Computed values

1. DyAl2Si2 in P-3m1: MS-B86bl (remark: not the ground state) magnetization M 0.95 Bohr magnetons per atom
2. FeCo3Ni2 in C2/m, (100) surface, 10.4 Å film: HSE12s (remark: doubtful: the run may have ended in a false, metastable or unconverged electronic or spin state) magnetization M 1.92 Bohr magnetons per atom
3. AlRuCrHf in F-43m: r2SCAN magnetization M 0.75 Bohr magnetons per atom
4. In2MnHf2S6 in C2/m: HSE12s magnetization M 0.45 Bohr magnetons per atom